second intermediate in the aqueous cleavage of the Si-Si bond of SiH3-SiH3 (a cluster model of silicon) by OH⁻ with N(CH3)4⁺, 3 further explicit waters, etchant at 1 mol/L, its parts already together, associative path; at this point: with the bond broken and a new group on the center; B3LYP-D4/C-PCM; distance between the central Si and the leaving Si: 4.114 Å; interatomic distance between Si and O in the new bond: 1.661 Å; angle between the newly bound group and the leaving group at the reaction center: 47 degrees
second intermediate in the aqueous cleavage of the Si-Si bond of Si(BH3⁻)(SiH3)(OH)-SiH3 (a cluster model of silicon with boron) by OH⁻, 3 further explicit waters, etchant at 1 mol/L, associative path; at this point: with the bond broken and a new group on the center; B3LYP-D4/C-PCM (remark: continuum solvation is poor at so high a charge); distance between the central Si and the leaving Si: 4.280 Å
first transition state in the aqueous cleavage of the Si-Si bond of SiH2(OH)-SiF3 (a cluster model of silicon) by water, 3 further explicit waters, in pure water, associative path; at this point: Si-O forms; B3LYP-D4/C-PCM (remark: the vibrations don't confirm a saddle); distance between the central Si and the leaving Si: 2.356 Å; absolute value of the imaginary frequency: 28 cm⁻¹; Si···O distance for the bond being formed: 2.821 Å; entering group–reaction centre–leaving group angle: 175 degrees
the third transition state in the aqueous oxidation of the Si-Si bond of SiF-Si at a corner of a ten-atom cage cut from silicon and capped with H, as on a (111) face (a cluster model of silicon) by HO2⁻, 3 further explicit waters, etchant at 1 mol/L, multistep oxidation; at this point: Si-O forms, O-O breaks and H transfer; B3LYP-D4/C-PCM; distance between the central Si and the leaving Si: 4.031 Å; absolute value of the imaginary frequency: 461 cm⁻¹
aqueous SiF-Si across the dimer of a nine-atom cage cut from Si(100) and capped with H, before any attack on the bond shown by the dash; B3LYP-D4/C-PCM; distance between the central Si and the leaving Si: 2.380 Å
intermediate in the aqueous oxidation of the Si-Si bond of SiH(OSiH3)2-SiH3 (a cluster model of silicon's native oxide) by H2O2, 3 further explicit waters, etchant at 1 mol/L, multistep oxidation; at this point: adduct; B3LYP-D4/C-PCM; distance between the central Si and the leaving Si: 2.359 Å
second intermediate in the aqueous cleavage of the Si-Si bond of SiH2(OH)-SiH(SiH3)2 (a cluster model of silicon) by HF, 3 further explicit waters, etchant at 1 mol/L, associative path; at this point: with the bond broken and a new group on the center; B3LYP-D4/C-PCM; distance between the central Si and the leaving Si: 4.221 Å; interatomic distance between Si and F in the new bond: 1.635 Å; angle between the newly bound group and the leaving group at the reaction center: 99 degrees
the intermediate in the aqueous oxidation of the Si-Si bond of Si(OH)3-SiH3 (a cluster model of silicon) by HO2⁻, 4 further explicit waters, etchant at 1 mol/L, multistep oxidation; at this point: adduct; B3LYP-D4/C-PCM; distance between the central Si and the leaving Si: 2.380 Å
first transition state in the aqueous cleavage of the Si-Si bond of Si(OH)3-SiH3 (a cluster model of silicon) by HF, 3 further explicit waters, etchant at 1 mol/L, associative path; at this point: Si-F forms and 2 H transfers; B3LYP-D4/C-PCM; distance between the central Si and the leaving Si: 2.343 Å; absolute value of the imaginary frequency: 507 cm⁻¹; Si···F distance for the bond being formed: 1.972 Å; entering group–reaction centre–leaving group angle: 82 degrees
third transition state in the aqueous cleavage of the Si-Si bond of Si(SiH3)2(OH)-SiH3 (a cluster model of silicon) by OH⁻ with N(CH3)4⁺, 3 further explicit waters, etchant at 1 mol/L, its parts already together, associative path; at this point: H transfer; B3LYP-D4/C-PCM; distance between the central Si and the leaving Si: 4.061 Å; absolute value of the imaginary frequency: 1019 cm⁻¹
first transition state in the aqueous cleavage of the Si-Si bond of Si(SiH3)3-SiH3 (a cluster model of silicon) by HF2⁻, 3 further explicit waters, etchant at 1 mol/L, associative path; at this point: Si-F forms and 2 H transfers; B3LYP-D4/C-PCM; distance between the central Si and the leaving Si: 2.338 Å; absolute value of the imaginary frequency: 67 cm⁻¹; Si···F distance for the bond being formed: 2.047 Å; entering group–reaction centre–leaving group angle: 88 degrees
second intermediate in the aqueous cleavage of the Si-Si bond of SiH(OH)-SiH2 in the ring SiH(OH)(SiH2)3 (a cluster model of amorphous silicon) by HF, 3 further explicit waters, etchant at 1 mol/L, associative path; at this point: with the bond broken and a new group on the center; B3LYP-D4/C-PCM; distance between the central Si and the leaving Si: 4.123 Å; interatomic distance between Si and F in the new bond: 1.649 Å; angle between the newly bound group and the leaving group at the reaction center: 99 degrees
first intermediate in the aqueous cleavage of the Si-Si bond of SiH(OSiH3)2-SiH3 (a cluster model of silicon's native oxide) by F⁻, 3 further explicit waters, etchant at 1 mol/L, associative path; at this point: adduct; B3LYP-D4/C-PCM; distance between the central Si and the leaving Si: 2.357 Å; interatomic distance between Si and F in the new bond: 1.840 Å; angle between the newly bound group and the leaving group at the reaction center: 86 degrees
second transition state in the aqueous oxidation of the Si-Si bond of Si(SiH3)F2-SiH3 (a cluster model of silicon) by H2O2 with F⁻, 3 further explicit waters, etchant at 1 mol/L, its parts already together, multistep oxidation; at this point: Si-O forms, Si-Si breaks, O-O breaks and 3 H transfers; B3LYP-D4/C-PCM; distance between the central Si and the leaving Si: 2.480 Å; absolute value of the imaginary frequency: 375 cm⁻¹
first intermediate in the aqueous cleavage of the Si-Si bond of SiH(GeH3)(SiH3)-SiH3 (a cluster model of SiGe) by F⁻, 3 further explicit waters, etchant at 1 mol/L, associative path; at this point: adduct; B3LYP-D4/C-PCM; distance between the central Si and the leaving Si: 2.340 Å; interatomic distance between Si and F in the new bond: 1.910 Å; angle between the newly bound group and the leaving group at the reaction center: 93 degrees
the intermediate in the aqueous oxidation of the Si-Si bond of Si(SiH3)(OH)2-SiH3 (a cluster model of silicon) by H2O2 with HF, 3 further explicit waters, etchant at 1 mol/L, its parts already together, multistep oxidation; at this point: adduct; B3LYP-D4/C-PCM; distance between the central Si and the leaving Si: 2.373 Å